First-principles data

formula; symmetry; method; result
Co2Si-type dinickel germanide; -; DFT (r2SCAN); "Ni root mean square displacement (1D RMSD) at 0 K 0.044 angstrom; Ge root mean square displacement (1D RMSD) at 0 K 0.040 angstrom"
HgCr2S4; Fd-3m; DFT (r2SCAN); "Hg root mean square displacement (1D RMSD) at 0 K 0.038 angstrom; Cr root mean square displacement (1D RMSD) at 0 K 0.041 angstrom; S root mean square displacement (1D RMSD) at 0 K 0.048 angstrom"
InCl3 (indium trichloride); #12; r2SCAN+rVV10; "In root mean square displacement (1D RMSD) at 0 K 0.044 angstrom; Cl root mean square displacement (1D RMSD) at 0 K 0.061 angstrom"
La2ScRhO6; #14; DFT (r2SCAN); "La root mean square displacement (1D RMSD) at 0 K 0.034 angstrom; Sc root mean square displacement (1D RMSD) at 0 K 0.038 angstrom; Rh root mean square displacement (1D RMSD) at 0 K 0.029 angstrom; O root mean square displacement (1D RMSD) at 0 K 0.057 angstrom"
Tl2Nb3Br9; C2/m; r2SCAN+rVV10; "Tl root mean square displacement (1D RMSD) at 0 K 0.048 angstrom; Nb root mean square displacement (1D RMSD) at 0 K 0.037 angstrom; Br root mean square displacement (1D RMSD) at 0 K 0.049 angstrom"
Cr2O(PO4); #15; r2SCAN+U; "Cr root mean square displacement (1D RMSD) at 0 K 0.040 angstrom; P root mean square displacement (1D RMSD) at 0 K 0.037 angstrom; O root mean square displacement (1D RMSD) at 0 K 0.057 angstrom"
stannite copper cadmium tin selenide; -; DFT (r2SCAN); "Cu root mean square displacement (1D RMSD) at 0 K 0.056 angstrom; Cd root mean square displacement (1D RMSD) at 0 K 0.047 angstrom; Sn root mean square displacement (1D RMSD) at 0 K 0.039 angstrom; Se root mean square displacement (1D RMSD) at 0 K 0.044 angstrom"
Ba2InMoO6; #139; r2SCAN+U; "Ba root mean square displacement (1D RMSD) at 0 K 0.036 angstrom; In root mean square displacement (1D RMSD) at 0 K 0.030 angstrom; Mo root mean square displacement (1D RMSD) at 0 K 0.030 angstrom; O root mean square displacement (1D RMSD) at 0 K 0.062 angstrom"
LiHoS2; #166; DFT (r2SCAN); "Li root mean square displacement (1D RMSD) at 0 K 0.116 angstrom; Ho root mean square displacement (1D RMSD) at 0 K 0.035 angstrom; S root mean square displacement (1D RMSD) at 0 K 0.051 angstrom"
L21 Ni2ZrIn; -; DFT (r2SCAN); "Ni root mean square displacement (1D RMSD) at 0 K 0.050 angstrom; Zr root mean square displacement (1D RMSD) at 0 K 0.036 angstrom; In root mean square displacement (1D RMSD) at 0 K 0.035 angstrom"
Ba2NdAlO5; P21; DFT (r2SCAN); "Ba root mean square displacement (1D RMSD) at 0 K 0.040 angstrom; Nd root mean square displacement (1D RMSD) at 0 K 0.033 angstrom; Al root mean square displacement (1D RMSD) at 0 K 0.044 angstrom; O root mean square displacement (1D RMSD) at 0 K 0.066 angstrom"
MgGa2S4 (magnesium gallium sulfide); #166; r2SCAN+rVV10; "Mg root mean square displacement (1D RMSD) at 0 K 0.059 angstrom; Ga root mean square displacement (1D RMSD) at 0 K 0.044 angstrom; S root mean square displacement (1D RMSD) at 0 K 0.052 angstrom"
ScNiSi; Pnma; DFT (r2SCAN); "Sc root mean square displacement (1D RMSD) at 0 K 0.044 angstrom; Ni root mean square displacement (1D RMSD) at 0 K 0.043 angstrom; Si root mean square displacement (1D RMSD) at 0 K 0.048 angstrom"
RbCr3O8; #12; r2SCAN+U; "Rb root mean square displacement (1D RMSD) at 0 K 0.055 angstrom; Cr root mean square displacement (1D RMSD) at 0 K 0.040 angstrom; O root mean square displacement (1D RMSD) at 0 K 0.065 angstrom"
LiBaBi; #194; r2SCAN+rVV10; "Li root mean square displacement (1D RMSD) at 0 K 0.099 angstrom; Ba root mean square displacement (1D RMSD) at 0 K 0.043 angstrom; Bi root mean square displacement (1D RMSD) at 0 K 0.038 angstrom"
NaAsS2; #14; DFT (r2SCAN); "Na root mean square displacement (1D RMSD) at 0 K 0.076 angstrom; As root mean square displacement (1D RMSD) at 0 K 0.049 angstrom; S root mean square displacement (1D RMSD) at 0 K 0.060 angstrom"
Ba3Bi(BO3)3; #148; DFT (r2SCAN); "Ba root mean square displacement (1D RMSD) at 0 K 0.038 angstrom; Bi root mean square displacement (1D RMSD) at 0 K 0.033 angstrom; B root mean square displacement (1D RMSD) at 0 K 0.056 angstrom; O root mean square displacement (1D RMSD) at 0 K 0.067 angstrom"
Sr2FeF6; P21/c; r2SCAN+U; "Sr root mean square displacement (1D RMSD) at 0 K 0.043 angstrom; Fe root mean square displacement (1D RMSD) at 0 K 0.045 angstrom; F root mean square displacement (1D RMSD) at 0 K 0.066 angstrom"
Cu3TaTe4; P-43m; r2SCAN+rVV10; "Cu root mean square displacement (1D RMSD) at 0 K 0.049 angstrom; Ta root mean square displacement (1D RMSD) at 0 K 0.031 angstrom; Te root mean square displacement (1D RMSD) at 0 K 0.038 angstrom"
InAsS4; #82; r2SCAN+rVV10; "In root mean square displacement (1D RMSD) at 0 K 0.044 angstrom; As root mean square displacement (1D RMSD) at 0 K 0.043 angstrom; S root mean square displacement (1D RMSD) at 0 K 0.059 angstrom"
C49-titanium disilicide; -; DFT (r2SCAN); "Ti root mean square displacement (1D RMSD) at 0 K 0.038 angstrom; Si root mean square displacement (1D RMSD) at 0 K 0.047 angstrom"
Cs2LiY(BH4)6; #202; DFT (r2SCAN); "Cs root mean square displacement (1D RMSD) at 0 K 0.057 angstrom; Li root mean square displacement (1D RMSD) at 0 K 0.147 angstrom; Y root mean square displacement (1D RMSD) at 0 K 0.045 angstrom; B root mean square displacement (1D RMSD) at 0 K 0.081 angstrom; H root mean square displacement (1D RMSD) at 0 K 0.154 angstrom"
BaYFeO4; #62; r2SCAN+U; "Ba root mean square displacement (1D RMSD) at 0 K 0.036 angstrom; Y root mean square displacement (1D RMSD) at 0 K 0.034 angstrom; Fe root mean square displacement (1D RMSD) at 0 K 0.038 angstrom; O root mean square displacement (1D RMSD) at 0 K 0.058 angstrom"
Rb2Ba3Cu2Sb2S10; C2/m; r2SCAN+rVV10; "Rb root mean square displacement (1D RMSD) at 0 K 0.055 angstrom; Ba root mean square displacement (1D RMSD) at 0 K 0.043 angstrom; Cu root mean square displacement (1D RMSD) at 0 K 0.055 angstrom; Sb root mean square displacement (1D RMSD) at 0 K 0.041 angstrom; S root mean square displacement (1D RMSD) at 0 K 0.059 angstrom"
RbY(SeO3)2; #62; DFT (r2SCAN); "Rb root mean square displacement (1D RMSD) at 0 K 0.051 angstrom; Y root mean square displacement (1D RMSD) at 0 K 0.039 angstrom; Se root mean square displacement (1D RMSD) at 0 K 0.044 angstrom; O root mean square displacement (1D RMSD) at 0 K 0.068 angstrom"
AlNbO4 (aluminum orthoniobate); #13; DFT (r2SCAN); "Al root mean square displacement (1D RMSD) at 0 K 0.043 angstrom; Nb root mean square displacement (1D RMSD) at 0 K 0.032 angstrom; O root mean square displacement (1D RMSD) at 0 K 0.051 angstrom"
Dy3NiGaS7; #173; DFT (r2SCAN); "Dy root mean square displacement (1D RMSD) at 0 K 0.036 angstrom; Ni root mean square displacement (1D RMSD) at 0 K 0.046 angstrom; Ga root mean square displacement (1D RMSD) at 0 K 0.042 angstrom; S root mean square displacement (1D RMSD) at 0 K 0.050 angstrom"
Ti3O3N2; #63; DFT (r2SCAN); "Ti root mean square displacement (1D RMSD) at 0 K 0.039 angstrom; O root mean square displacement (1D RMSD) at 0 K 0.057 angstrom; N root mean square displacement (1D RMSD) at 0 K 0.050 angstrom"
SrSiO3 (strontium metasilicate); #221; DFT (r2SCAN); "Sr root mean square displacement (1D RMSD) at 0 K 0.034 angstrom; Si root mean square displacement (1D RMSD) at 0 K 0.040 angstrom; O root mean square displacement (1D RMSD) at 0 K 0.051 angstrom"
6H-Ba3FeIr2O9; -; r2SCAN+U; "Ba root mean square displacement (1D RMSD) at 0 K 0.036 angstrom; Fe root mean square displacement (1D RMSD) at 0 K 0.040 angstrom; Ir root mean square displacement (1D RMSD) at 0 K 0.026 angstrom; O root mean square displacement (1D RMSD) at 0 K 0.058 angstrom"
Ba2GaSbO6; #225; DFT (r2SCAN); "Ba root mean square displacement (1D RMSD) at 0 K 0.033 angstrom; Ga root mean square displacement (1D RMSD) at 0 K 0.037 angstrom; Sb root mean square displacement (1D RMSD) at 0 K 0.027 angstrom; O root mean square displacement (1D RMSD) at 0 K 0.057 angstrom"
TaAs; I41md; DFT (r2SCAN); "Ta root mean square displacement (1D RMSD) at 0 K 0.027 angstrom; As root mean square displacement (1D RMSD) at 0 K 0.034 angstrom"